Simulation summary

r2SCAN+rVV10 gives InFr3S3 [C2/m] a Bader partial charge averaged over Fr sites of 0.80 e, a Bader partial charge averaged over In sites of 1.25 e and a Bader partial charge averaged over S sites of -1.22 e.
r²SCAN gives Chevrel phase Mo6LiS8 a Bader partial charge averaged over Li sites of 0.92 e, a Bader partial charge averaged over Mo sites of 1.06 e and a Bader partial charge averaged over S sites of -0.91 e.
r2SCAN+rVV10 predicts that HgAg4Cl8 [P-1] has a Bader partial charge averaged over Ag sites of 0.74 e, a Bader partial charge averaged over Hg sites of 0.90 e and a Bader partial charge averaged over Cl sites of -0.48 e.
r²SCAN gives WSnO4 [Pnna] a Bader partial charge averaged over Sn sites of 1.54 e, a Bader partial charge averaged over W sites of 3.12 e and a Bader partial charge averaged over O sites of -1.16 e.